| formula | space group | system | theory | remark | result | experimental value |
|---|---|---|---|---|---|---|
| Ag2B2TeSe3 | P1 | - | r2SCAN | - | directional harmonic mean hole mass ⟨1/mh*⟩⁻¹ 0.326 mₑ; median photon energy hν for optical transitions 4.793 eV | - |
| rhombohedral AuCa2O2Br | R-3m | - | PBEsol | doubtful | directional harmonic mean hole mass ⟨1/mh*⟩⁻¹ 6.792 mₑ | - |
| rhombohedral InSc3Si4O14 | R-3m | - | PBEsol | - | directional harmonic mean hole mass ⟨1/mh*⟩⁻¹ 1.254 mₑ; VRH shear modulus G 142.5 GPa; Hill Young's modulus EH 360.2 GPa; maximum phonon frequency at Γ (simulation cell) 852.8 cm-1; νH 0.264; polycrystalline P-wave velocity 9.638 km s⁻¹ | - |
| Rb2RuI6 | Fm-3m | - | HSE06 | doubtful: the run may have ended in a false, metastable or unconverged electronic or spin state | directional harmonic mean hole mass ⟨1/mh*⟩⁻¹ 0.705 mₑ | - |
| GaTeSiAs | P3m1 | - | GAM | - | directional harmonic mean hole mass ⟨1/mh*⟩⁻¹ 0.248 mₑ | - |
| Fr5Cl2I3 | C2/m | - | r2SCAN | doubtful | directional harmonic mean hole mass ⟨1/mh*⟩⁻¹ 1.753 mₑ | - |
| monoclinic AsSe2 | C2/m | ultrathin sheet, 1 layer | optB88-vdW | - | directional harmonic mean hole mass ⟨1/mh*⟩⁻¹ 0.250 mₑ | - |
| monoclinic PtSn2Hf2Se10 | Cm | - | rev-vdW-DF2 | - | directional harmonic mean hole mass ⟨1/mh*⟩⁻¹ 0.423 mₑ | - |
| cubic ZrHfPbBaO6 | F-43m | - | r2SCAN | doubtful | directional harmonic mean hole mass ⟨1/mh*⟩⁻¹ 1.614 mₑ | - |
| HfSn2GeO8 | Cmmm | - | optB86b-vdW | - | directional harmonic mean hole mass ⟨1/mh*⟩⁻¹ 1.679 mₑ | - |
| monoclinic SnMgGeO3 | Cm | - | SCAN | - | directional harmonic mean hole mass ⟨1/mh*⟩⁻¹ 1.813 mₑ; median photon energy hν for optical transitions 5.436 eV | - |
| monoclinic Sr2Sb2O2Te3 | C2/m | - | r2SCAN | - | directional harmonic mean hole mass ⟨1/mh*⟩⁻¹ 0.273 mₑ | - |
| trigonal InSiTe3 | P-31m | ultrathin sheet, 1 layer | GAM | - | directional harmonic mean hole mass ⟨1/mh*⟩⁻¹ 0.341 mₑ | - |
| CdAl4SbP3Se | Pm | - | r2SCAN | - | directional harmonic mean hole mass ⟨1/mh*⟩⁻¹ 0.332 mₑ | - |
| tetragonal CdSiP2 | I-42d | - | r²SCAN+D4 | - | directional harmonic mean hole mass ⟨1/mh*⟩⁻¹ 0.297 mₑ | hole mass 0.7 m_e (chalcopyrite) |
| monoclinic HgSb2SeSCl2 | Cm | - | r2SCAN | - | directional harmonic mean hole mass ⟨1/mh*⟩⁻¹ 0.459 mₑ; maximum phonon frequency at Γ (simulation cell) 307.2 cm-1 | - |
| monoclinic Al5InPAs5 | Cm | - | PBEsol | - | directional harmonic mean hole mass ⟨1/mh*⟩⁻¹ 0.225 mₑ | - |
| B4P3N | Imm2 | - | HSE06 | - | directional harmonic mean hole mass ⟨1/mh*⟩⁻¹ 0.340 mₑ | - |
| Ge2N2S | Cmc21 | - | r2SCAN | doubtful | directional harmonic mean hole mass ⟨1/mh*⟩⁻¹ 0.982 mₑ | - |
| orthorhombic ZnMgSe2 | Pmc21 | - | PBEsol | - | directional harmonic mean hole mass ⟨1/mh*⟩⁻¹ 0.378 mₑ; VRH shear modulus G 19.19 GPa; Hill Young's modulus EH 51.59 GPa; νH 0.344; polycrystalline P-wave velocity 4.363 km s⁻¹ | - |
| Ac2SiBr2 | P-3m1 | - | r²SCAN+D3(BJ) | doubtful | directional harmonic mean hole mass ⟨1/mh*⟩⁻¹ 0.675 mₑ | - |
| tetragonal AgCu3Ca4Te4F4 | I-42m | - | LAK | doubtful | directional harmonic mean hole mass ⟨1/mh*⟩⁻¹ 0.573 mₑ | - |
| GeSbTe | Pnna | sheet, 2 layers | r²SCAN+D3(BJ) | doubtful | directional harmonic mean hole mass ⟨1/mh*⟩⁻¹ 0.896 mₑ | - |
| monoclinic MnV2Br6 | C2/m | ultrathin sheet, 2 layers | rVV10 | not the ground state; doubtful | directional harmonic mean hole mass ⟨1/mh*⟩⁻¹ 4.743 mₑ | - |